{"compound": "In-Ga-O in the amorphous phase (In:Ga at. ratio 1:2)", "system": "In atom (bonded to 5 O; 3.84 Å from the defect) at an O vacancy (charge +2; the missing O was bonded to 1 In and 2 Ga; nearest metals Ga at 2.1 Å, Ga at 2.2 Å, In at 2.9 Å, In at 3.3 Å and Ga at 3.4 Å)", "method": "r²SCAN", "remark": "such values missed their lab check, which had only other elements; a learned potential made the glass", "C_Q(¹¹⁵In) [MHz]": 258, "EFG tensor asymmetry": 0.10}
{"compound": "amorphous In-Ga-Zn oxide (In:Ga:Zn = 1:4:1)", "system": "In atom (bonded to 6 O at 2.12 to 2.31 Å), defect-free, quenched sample 6", "method": "HSE06 on r2SCAN geometries", "remark": "such values missed their lab check, which had only other elements; a learned potential made the glass", "C_Q(¹¹⁵In) [MHz]": -138}
{"compound": "amorphous In-Zn oxide (In:Zn = 2:1)", "system": "In atom (bonded to 6 O at 2.14 to 2.32 Å), defect-free, quenched sample 6", "method": "r²SCAN", "remark": "such values missed their lab check, which had only other elements; a learned potential made the glass", "C_Q(¹¹⁵In) [MHz]": 176, "EFG tensor asymmetry": 0.89}
{"compound": "amorphous In-Ga oxide (In:Ga = 2:1)", "system": "In atom (bonded to 5 O at 2.04 to 2.23 Å), defect-free, quenched sample 6", "method": "r²SCAN", "remark": "such values missed their lab check, which had only other elements; a learned potential made the glass", "C_Q(¹¹⁵In) [MHz]": 208, "EFG tensor asymmetry": 0.58}
{"compound": "amorphous InGaZnO_x (In/Ga/Zn molar ratio 2/1/3)", "system": "In atom (bonded to 6 O; 3.34 Å from the defect) at an O vacancy holding two H (charge +2; as one H on metal and a hydroxyl; the missing O was bonded to 3 In and 1 Zn; nearest metals In at 2.1 Å, In at 2.1 Å, Zn at 2.5 Å, In at 2.6 Å and Zn at 3.2 Å)", "method": "HSE06 on r2SCAN geometries", "remark": "such values missed their lab check, which had only other elements; a learned potential made the glass", "C_Q(¹¹⁵In) [MHz]": -107}
{"compound": "In-Zn-O in the amorphous phase (In:Zn at. ratio 1:1)", "system": "In atom (neighbours O at 2.07, 2.11, 2.17 and 2.22 Å; H at 1.88 Å; nearest metal Zn at 3.01 Å; 1.88 Å from the defect) at interstitial H (charge -1; as H on metal; nearest metals In at 1.9 Å, Zn at 2.0 Å, In at 2.2 Å, In at 3.0 Å and In at 3.4 Å)", "method": "HSE06 on r2SCAN geometries", "remark": "such values missed their lab check, which had only other elements; a learned potential made the glass; usually not the lowest form at this charge; includes a lasting rearrangement of the glass", "C_Q(¹¹⁵In) [MHz]": 256, "EFG tensor asymmetry": 0.45}
{"compound": "amorphous In-Zn oxide (In:Zn = 5:1)", "system": "In atom (bonded to 5 O; 3.72 Å from the defect) at interstitial H (charge -1; as H on metal; nearest metals In at 1.9 Å, In at 1.9 Å, In at 2.3 Å, In at 3.0 Å and Zn at 3.6 Å)", "method": "LAK on r2SCAN geometries", "remark": "such values missed their lab check, which had only other elements; a learned potential made the glass; usually not the lowest form at this charge", "C_Q(¹¹⁵In) [MHz]": 141}
{"compound": "amorphous InGaZnO_x (In/Ga/Zn molar ratio 2/3/1)", "system": "In atom (bonded to 5 O; 2.07 Å from the defect) at an O vacancy (charge +2; the missing O was bonded to 2 In, 1 Ga and 1 Zn; nearest metals In at 2.1 Å, Ga at 2.2 Å, In at 2.3 Å, Zn at 2.6 Å and In at 3.2 Å)", "method": "r²SCAN", "remark": "such values missed their lab check, which had only other elements; a learned potential made the glass", "C_Q(¹¹⁵In) [MHz]": -206, "EFG tensor asymmetry": 0.72}
{"compound": "a-InGaZnO4 obtained at a quenching rate of 3 K ps⁻¹", "system": "In atom (bonded to 5 O at 2.06 to 2.27 Å), defect-free quenched configuration #6", "method": "HSE06 on r2SCAN geometries", "remark": "such values missed their lab check, which had only other elements; a learned potential made the glass", "C_Q(¹¹⁵In) [MHz]": -244}
{"compound": "amorphous In-Zn oxide (In:Zn = 1:3)", "system": "In atom (bonded to 6 O at 2.13 to 2.26 Å), defect-free, quenched sample 5", "method": "r²SCAN", "remark": "such values missed their lab check, which had only other elements; a learned potential made the glass", "C_Q(¹¹⁵In) [MHz]": -153, "EFG tensor asymmetry": 0.78}
{"compound": "amorphous In-Ga oxide (In:Ga = 1:1)", "system": "In atom (bonded to 5 O; 3.27 Å from the defect) at interstitial H (charge -1; as H on metal; nearest metals Ga at 1.5 Å, Ga at 1.7 Å, Ga at 2.9 Å, In at 3.0 Å and In at 3.3 Å)", "method": "HSE06 on r2SCAN geometries", "remark": "such values missed their lab check, which had only other elements; a learned potential made the glass; usually not the lowest form at this charge; the sign means little, as η is near 1", "C_Q(¹¹⁵In) [MHz]": -208}
{"compound": "amorphous InGaZnO_x (In/Ga/Zn molar ratio 3/1/1)", "system": "In atom (bonded to 6 O; 3.55 Å from the defect) at an O vacancy (charge +2; the missing O was bonded to 2 In and 1 Ga; nearest metals Ga at 1.8 Å, In at 2.0 Å, In at 2.5 Å, In at 3.4 Å and Zn at 3.5 Å)", "method": "HSE06 on r2SCAN geometries", "remark": "such values missed their lab check, which had only other elements; a learned potential made the glass; includes a lasting rearrangement of the glass", "C_Q(¹¹⁵In) [MHz]": 78}